Relaxed structures from a DFT study of O on N's site next to interstitial H in BN (F-43m)

They can include metastable forms, forms that only their symmetry keeps from distorting, and reference structures, such as a clean host or a free molecule. Many lattices were held, and may come from another functional. Learned potentials proposed many of the starting structures, and made any amorphous part.

A supercell with the defect (48 B, 1 H, 47 N and 1 O atoms), relaxed in r2SCAN:
97
Lattice="7.2196 -3.6098 3.6098 7.2196 -1.8049 -5.4147 0 9.0245 -1.8049" pbc="T T T"
N 8.119 4.512 -6.317
N 6.319 6.314 -6.262
B 7.238 -1.792 -5.394
B 7.22 1.805 -5.413
B 9.021 3.615 -5.42
B 7.215 5.414 -5.398
B 5.415 7.219 -5.404
N 8.137 -0.896 -4.496
N 6.318 0.906 -4.509
N 9.925 0.902 -4.513
N 8.126 2.709 -4.514
N 11.678 2.682 -4.486
N 6.315 4.507 -4.502
N 9.935 4.519 -4.528
N 4.507 6.317 -4.509
B 10.8 -3.578 -3.61
B 9.02 -1.797 -3.601
B 7.22 0.003 -3.607
B 10.825 -0.002 -3.606
B 5.417 1.804 -3.609
B 9.024 1.806 -3.61
B 12.622 1.784 -3.588
B 7.22 3.608 -3.609
B 10.824 3.61 -3.614
B 5.408 5.416 -3.61
B 9.026 5.419 -3.61
B 3.603 7.222 -3.62
N 8.123 -2.706 -2.697
N 11.728 -2.714 -2.72
N 6.317 -0.897 -2.704
N 9.927 -0.904 -2.701
N 13.535 -0.913 -2.702
N 4.514 0.905 -2.71
N 8.123 0.902 -2.707
N 11.727 0.884 -2.689
N 2.71 2.707 -2.707
N 6.318 2.703 -2.711
N 9.925 2.708 -2.707
N 4.508 4.524 -2.701
N 8.129 4.514 -2.715
N 2.7 6.312 -2.718
N 6.302 6.324 -2.702
B 12.637 -3.605 -1.808
B 7.215 -1.799 -1.803
B 10.824 -1.804 -1.802
B 5.413 0.009 -1.813
B 9.022 -0.001 -1.804
B 12.631 -0.009 -1.796
B 3.613 1.81 -1.804
B 7.22 1.803 -1.808
B 10.825 1.801 -1.803
B 1.806 3.61 -1.809
B 5.417 3.612 -1.81
B 9.026 3.607 -1.809
B 3.58 5.415 -1.836
B 7.217 5.415 -1.813
B 1.807 7.221 -1.807
N 6.344 4.488 -0.963
O 4.421 6.411 -0.997
N 11.736 -4.513 -0.907
N 9.93 -2.708 -0.903
N 4.508 -0.89 -0.915
N 8.121 -0.904 -0.901
N 11.733 -0.908 -0.897
N 2.713 0.911 -0.904
N 6.317 0.899 -0.908
N 9.927 0.896 -0.901
N 0.909 2.715 -0.904
N 4.517 2.712 -0.901
N 8.137 2.691 -0.91
N 2.716 4.528 -0.909
N 9.933 4.514 -0.911
B 10.833 -3.61 -0.005
B 5.408 -1.775 -0.03
B 9.022 -1.807 0.002
B 3.603 0.011 -0.002
B 7.215 -0.001 -0.005
B 10.824 -0.002 -0.001
B 1.807 1.809 0.003
B 5.415 1.794 0.001
B 9.02 1.796 -0.008
B 3.605 3.614 0.001
B 7.236 3.591 -0.011
B 5.708 5.124 0.291
N 8.121 -2.708 0.903
N 2.701 -0.892 0.907
N 6.302 -0.908 0.896
N 4.507 0.899 0.903
N 8.123 0.892 0.901
N 6.32 2.652 0.906
H 6.352 4.479 0.934
N 8.176 4.512 0.903
B 9.038 -3.609 1.804
B 7.217 -1.797 1.805
B 5.408 0.001 1.804
B 7.215 1.788 1.806
N 6.345 -2.648 2.731

A supercell with the defect (48 B, 1 H, 47 N and 1 O atoms), relaxed in HSE06:
97
Lattice="7.2196 -3.6098 3.6098 7.2196 -1.8049 -5.4147 0 9.0245 -1.8049" pbc="T T T"
N 8.119 4.512 -6.317
N 6.319 6.314 -6.263
B 7.238 -1.792 -5.394
B 7.22 1.804 -5.413
B 9.021 3.615 -5.419
B 7.216 5.414 -5.398
B 5.414 7.219 -5.404
N 8.137 -0.895 -4.495
N 6.318 0.906 -4.509
N 9.925 0.902 -4.513
N 8.126 2.709 -4.514
N 11.68 2.681 -4.485
N 6.316 4.507 -4.503
N 9.935 4.519 -4.528
N 4.507 6.317 -4.51
B 10.801 -3.579 -3.613
B 9.02 -1.797 -3.6
B 7.22 0.003 -3.607
B 10.825 -0.002 -3.606
B 5.417 1.804 -3.609
B 9.024 1.806 -3.61
B 12.621 1.783 -3.588
B 7.22 3.608 -3.609
B 10.824 3.61 -3.613
B 5.408 5.416 -3.61
B 9.027 5.419 -3.611
B 3.603 7.222 -3.621
N 8.123 -2.706 -2.698
N 11.728 -2.714 -2.72
N 6.317 -0.897 -2.704
N 9.927 -0.904 -2.701
N 13.535 -0.912 -2.702
N 4.514 0.905 -2.71
N 8.123 0.902 -2.707
N 11.727 0.884 -2.689
N 2.71 2.708 -2.707
N 6.318 2.704 -2.711
N 9.925 2.708 -2.707
N 4.508 4.524 -2.701
N 8.129 4.514 -2.715
N 2.699 6.313 -2.719
N 6.301 6.323 -2.702
B 12.637 -3.604 -1.807
B 7.215 -1.799 -1.803
B 10.825 -1.804 -1.803
B 5.413 0.009 -1.813
B 9.022 -0.001 -1.804
B 12.631 -0.009 -1.796
B 3.613 1.81 -1.804
B 7.22 1.803 -1.808
B 10.825 1.801 -1.803
B 1.807 3.611 -1.809
B 5.417 3.612 -1.81
B 9.026 3.607 -1.809
B 3.581 5.418 -1.835
B 7.218 5.415 -1.813
B 1.807 7.221 -1.807
N 6.345 4.488 -0.96
O 4.417 6.415 -1.001
N 11.736 -4.513 -0.907
N 9.93 -2.708 -0.903
N 4.507 -0.89 -0.916
N 8.12 -0.904 -0.901
N 11.733 -0.908 -0.897
N 2.712 0.911 -0.904
N 6.317 0.899 -0.908
N 9.927 0.896 -0.901
N 0.909 2.715 -0.904
N 4.516 2.712 -0.901
N 8.137 2.691 -0.91
N 2.716 4.528 -0.909
N 9.932 4.514 -0.911
B 10.833 -3.61 -0.005
B 5.405 -1.775 -0.03
B 9.022 -1.806 0.002
B 3.603 0.011 -0.002
B 7.215 -0.002 -0.005
B 10.825 -0.002 0
B 1.807 1.809 0.003
B 5.415 1.794 0.001
B 9.02 1.796 -0.008
B 3.605 3.614 0.001
B 7.237 3.59 -0.012
B 5.71 5.122 0.293
N 8.121 -2.707 0.902
N 2.7 -0.891 0.906
N 6.301 -0.908 0.896
N 4.507 0.899 0.902
N 8.123 0.892 0.901
N 6.319 2.653 0.906
H 6.354 4.477 0.937
N 8.175 4.512 0.903
B 9.038 -3.608 1.803
B 7.218 -1.797 1.805
B 5.408 0.001 1.804
B 7.216 1.788 1.806
N 6.346 -2.65 2.732

A supercell with the defect (48 B, 1 H, 47 N and 1 O atoms), relaxed in PBEsol:
97
Lattice="7.2196 -3.6098 3.6098 7.2196 -1.8049 -5.4147 0 9.0245 -1.8049" pbc="T T T"
N 8.119 4.512 -6.317
N 6.319 6.314 -6.263
B 7.237 -1.792 -5.395
B 7.22 1.804 -5.412
B 9.021 3.615 -5.419
B 7.216 5.414 -5.398
B 5.414 7.219 -5.404
N 8.137 -0.896 -4.496
N 6.318 0.906 -4.509
N 9.925 0.902 -4.513
N 8.126 2.709 -4.514
N 11.678 2.682 -4.486
N 6.316 4.506 -4.503
N 9.935 4.519 -4.527
N 4.506 6.317 -4.51
B 10.801 -3.58 -3.61
B 9.02 -1.797 -3.6
B 7.22 0.003 -3.607
B 10.825 -0.002 -3.606
B 5.417 1.804 -3.609
B 9.024 1.806 -3.61
B 12.622 1.785 -3.589
B 7.22 3.608 -3.609
B 10.823 3.61 -3.612
B 5.408 5.416 -3.611
B 9.027 5.419 -3.611
B 3.602 7.222 -3.62
N 8.123 -2.707 -2.698
N 11.728 -2.713 -2.719
N 6.317 -0.897 -2.704
N 9.927 -0.904 -2.701
N 13.535 -0.912 -2.702
N 4.514 0.905 -2.71
N 8.123 0.902 -2.707
N 11.727 0.884 -2.689
N 2.71 2.707 -2.707
N 6.318 2.703 -2.711
N 9.925 2.708 -2.707
N 4.508 4.524 -2.702
N 8.129 4.514 -2.715
N 2.7 6.313 -2.718
N 6.302 6.323 -2.702
B 12.637 -3.603 -1.807
B 7.215 -1.799 -1.803
B 10.825 -1.804 -1.803
B 5.413 0.008 -1.813
B 9.022 -0.001 -1.804
B 12.632 -0.009 -1.796
B 3.613 1.81 -1.804
B 7.22 1.803 -1.808
B 10.825 1.801 -1.803
B 1.807 3.611 -1.809
B 5.417 3.611 -1.812
B 9.026 3.607 -1.808
B 3.582 5.415 -1.835
B 7.219 5.416 -1.814
B 1.807 7.221 -1.806
N 6.344 4.489 -0.963
O 4.425 6.407 -0.993
N 11.736 -4.513 -0.907
N 9.93 -2.707 -0.903
N 4.507 -0.891 -0.915
N 8.121 -0.904 -0.901
N 11.733 -0.908 -0.897
N 2.712 0.911 -0.904
N 6.317 0.899 -0.908
N 9.927 0.896 -0.901
N 0.91 2.715 -0.904
N 4.516 2.712 -0.901
N 8.137 2.691 -0.91
N 2.716 4.527 -0.909
N 9.932 4.514 -0.911
B 10.833 -3.61 -0.005
B 5.408 -1.776 -0.029
B 9.023 -1.806 0.002
B 3.603 0.01 -0.002
B 7.215 -0.001 -0.005
B 10.825 -0.002 -0.001
B 1.806 1.808 0.003
B 5.414 1.794 0.001
B 9.02 1.796 -0.007
B 3.603 3.613 0.001
B 7.235 3.592 -0.011
B 5.698 5.134 0.28
N 8.122 -2.707 0.902
N 2.701 -0.892 0.907
N 6.302 -0.908 0.896
N 4.507 0.899 0.903
N 8.123 0.893 0.901
N 6.319 2.653 0.906
H 6.355 4.476 0.938
N 8.175 4.512 0.902
B 9.038 -3.608 1.803
B 7.218 -1.796 1.804
B 5.408 0.001 1.804
B 7.216 1.789 1.806
N 6.345 -2.648 2.731

A supercell with the defect (48 B, 1 H, 47 N and 1 O atoms), relaxed in RPBE:
97
Lattice="7.2196 -3.6098 3.6098 7.2196 -1.8049 -5.4147 0 9.0245 -1.8049" pbc="T T T"
N 8.119 4.512 -6.317
N 6.319 6.314 -6.263
B 7.236 -1.793 -5.396
B 7.22 1.804 -5.413
B 9.021 3.615 -5.419
B 7.216 5.414 -5.398
B 5.414 7.219 -5.404
N 8.136 -0.896 -4.496
N 6.318 0.906 -4.509
N 9.925 0.901 -4.513
N 8.126 2.709 -4.514
N 11.677 2.683 -4.487
N 6.316 4.506 -4.503
N 9.935 4.519 -4.527
N 4.506 6.317 -4.51
B 10.801 -3.579 -3.608
B 9.02 -1.797 -3.6
B 7.22 0.003 -3.608
B 10.825 -0.001 -3.606
B 5.417 1.804 -3.609
B 9.024 1.806 -3.61
B 12.623 1.786 -3.59
B 7.22 3.608 -3.609
B 10.823 3.61 -3.612
B 5.408 5.416 -3.611
B 9.027 5.419 -3.611
B 3.603 7.222 -3.62
N 8.123 -2.707 -2.698
N 11.728 -2.713 -2.719
N 6.317 -0.897 -2.704
N 9.927 -0.904 -2.701
N 13.535 -0.912 -2.702
N 4.514 0.905 -2.71
N 8.123 0.902 -2.707
N 11.727 0.884 -2.689
N 2.71 2.707 -2.707
N 6.318 2.703 -2.711
N 9.925 2.708 -2.707
N 4.508 4.523 -2.702
N 8.129 4.514 -2.715
N 2.7 6.313 -2.718
N 6.303 6.323 -2.703
B 12.637 -3.603 -1.807
B 7.215 -1.799 -1.804
B 10.825 -1.804 -1.802
B 5.413 0.008 -1.813
B 9.022 -0.001 -1.804
B 12.632 -0.008 -1.796
B 3.613 1.81 -1.804
B 7.22 1.803 -1.808
B 10.825 1.801 -1.803
B 1.807 3.61 -1.809
B 5.416 3.611 -1.812
B 9.026 3.607 -1.808
B 3.581 5.413 -1.836
B 7.219 5.416 -1.814
B 1.807 7.221 -1.806
N 6.343 4.489 -0.964
O 4.428 6.404 -0.99
N 11.736 -4.513 -0.907
N 9.93 -2.707 -0.903
N 4.507 -0.891 -0.914
N 8.121 -0.904 -0.901
N 11.733 -0.908 -0.897
N 2.713 0.911 -0.904
N 6.317 0.899 -0.908
N 9.927 0.896 -0.901
N 0.91 2.715 -0.904
N 4.516 2.712 -0.901
N 8.137 2.692 -0.91
N 2.716 4.527 -0.909
N 9.932 4.514 -0.911
B 10.833 -3.61 -0.005
B 5.41 -1.775 -0.03
B 9.023 -1.806 0.002
B 3.603 0.01 -0.002
B 7.215 -0.001 -0.005
B 10.825 -0.002 -0.001
B 1.806 1.808 0.003
B 5.414 1.794 0.001
B 9.02 1.796 -0.008
B 3.603 3.613 0.001
B 7.234 3.593 -0.01
B 5.701 5.131 0.284
N 8.121 -2.707 0.902
N 2.701 -0.892 0.907
N 6.303 -0.908 0.896
N 4.507 0.899 0.903
N 8.123 0.893 0.901
N 6.319 2.653 0.906
H 6.353 4.477 0.936
N 8.175 4.512 0.903
B 9.038 -3.608 1.803
B 7.218 -1.796 1.804
B 5.408 0.001 1.804
B 7.216 1.789 1.806
N 6.344 -2.647 2.73
